ωB97X-D3(BJ) predicts that gaseous CoCl3 (name: cobalt trichloride) has a harmonic wavenumber (mode 1 of 6 in ascending order) of 109 cm-1, a harmonic wavenumber (mode 2 of 6 in ascending order) of 110 cm-1, a harmonic wavenumber (mode 3 of 6 in ascending order) of 110 cm-1, a harmonic wavenumber (mode 4 of 6 in ascending order) of 377 cm-1, a harmonic wavenumber (mode 5 of 6 in ascending order) of 476 cm-1 and a harmonic wavenumber (mode 6 of 6 in ascending order) of 476 cm-1.

ωB97M-V//ωB97X-D3(BJ) gives gaseous SiCl3(NHtBu) (name: (tert-butylamino)trichlorosilane) a Cl 3p share of the extra electron's orbital in the relaxed anion of 35 %, a Si 3s share of the extra electron's orbital in the relaxed anion of 27 %, a Si 3p share of the extra electron's orbital in the relaxed anion of 26 %, a share of the extra electron's orbital in the relaxed anion that lies outside the free atoms' occupied shells of 4 % and a root-mean-square radius of the extra electron's orbital in the relaxed anion of 2.1 Å.

DD-PBE0 on HSE06 geometries predicts that a N_O-Si_In pair in bixbyite In2O3 (Ia-3) (charge +3, spin 1/2, on the In site with 6 O at a mean 2.19 Å, about C1 symmetry, nucleus: In with 6 O at 2.12 to 2.31 Å, 3.21 Å from the atom with the most spin) (remark: the isotropic part lacks core polarization) has an isotropic ¹¹⁵In hyperfine coupling a of 73.6 MHz and an axial ¹¹⁵In hyperfine coupling b (A∥ = a + 2b) of 6.56 MHz.

transition-state theory on HSE06-D3(BJ)//r2SCAN+rVV10 predicts that (3-aminopropyl)triethoxysilane adsorbed on amorphous SiO2 with 4.1 OH per nm² (1.45 nm² cell) (remark: not checked against measurements; one patch of a glass that a learned potential made; the slab has a lower form) has a Arrhenius activation energy of molecular desorption (250 °C) of 1.72 eV, a log10 of the rate constant of molecular desorption in s⁻¹ (150 °C) of 1.1, a log10 of the rate constant of molecular desorption in s⁻¹ (250 °C) of 5.1, a log10 of the rate constant of molecular desorption in s⁻¹ (350 °C) of 7.7 and a log10 of the rate constant of molecular desorption in s⁻¹ (450 °C) of 9.6.

r2SCAN+rVV10 gives Ga–Sc co-doped polar o-phase ZrO2 (Pca2_1) with Ga on 3.12% and Sc on 3.12% of cation sites, compensated by vacancies on 1.56% of O sites (stress-free, one quasi-random Zr30GaScO63 cell) a mean Bader charge of Ga of 1.99 e, a mean Bader charge of Zr of 2.69 e, a mean Bader charge of Sc of 2.13 e and a mean Bader charge of O of -1.34 e.

RPBE on rescaled r2SCAN geometries gives a freestanding nanowire (growth direction [100], diameter 0.62 nm) of NbAs (I41md) (6 atoms per repeat, as Nb3As3) (remark: not checked against measurements) an excess energy over the bulk crystal (0 K) of 0.757 eV/atom and an excess energy per nominal surface area (0 K) of 1.05 J/m².

RPBE ΔSCF on r2SCAN+rVV10 geometries gives an S atom (in C2H5S; bonded to C, and to 2 Ru of the surface) of reacted EtSH (split into C2H5S (on Ru) and H (on Ru)) on bare, unpassivated (110) RuAl (coverage 1.00 per nm²) (remark: its lab check passed, but had no case like this; other products may be lower) a core-level S 2p3/2 binding energy (from the Fermi level, calibrated to one measured line) of 162.29 eV.

BEEF-vdW on rescaled rev-vdW-DF2 geometries gives substitutional Si on one Al site 4.0 Å below the Al-terminated Al3Ta(110) surface (remark: the same calculation in rev-vdW-DF2 missed its lab check on pure metals) a substitution energy (Si taken from solid Si, Al returned to solid Al) of 0.15 eV.

r2SCAN+rVV10//rev-vdW-DF2 gives the sublimation Ga3(CH4N)3H6(s) → Ga3(CH4N)3H6(g) (CH4N has SMILES C[NH-]) (molecular crystal, space group Pna21, 4 formula units per primitive cell) (remark: the same calculation in rev-vdW-DF2 missed its lab check on differences between like compounds) a static sublimation energy (no vibrations) of 102.3 kJ/mol and a sublimation enthalpy at 298 K (estimated as the static energy minus 2RT) of 97.3 kJ/mol.

PBEsol on r2SCAN geometries predicts that W_Au at the (111) intrinsic stacking fault in Au (Fm-3m) (remark: not checked against measurements; this method finds another magnetic state) has a segregation energy (on the site nearest the fault plane, negative if bound) of 0.105 eV and a segregation energy (on the lowest site near the fault, negative if bound) of 0.002 eV.

r²SCAN gives V_O defect in the interface region of Al2O3 on GaN(0001) (1.1 Å into the amorphous Al2O3 from interface 1, the Ga face, (0001), of GaN against Al2O3, at a site bonded to 2 Al + 1 Ga, Fermi level at the VBM of GaN, against O2 molecules) (remark: one site in one model; includes a wider rearrangement of the stack; a lower structure may be missing; not checked against measurements) a formation energy (charge +2) of 2.36 eV.

ωB97M-V/SMD//B3LYP-D4 gives the second transition state in the aqueous cleavage of the Si-O bond of Si(OH)2F-OSiH3 (a cluster model of SiO2) by two HF (3 further explicit waters, etchant at 1 mol/L, its parts already together, associative path; at this point: 2 H transfers) a Si-O Wiberg bond order (bond to the leaving group) of 0.69, an intrinsic atomic orbital charge on the central Si of 1.97 e and an intrinsic atomic orbital charge on the leaving O of -1.02 e.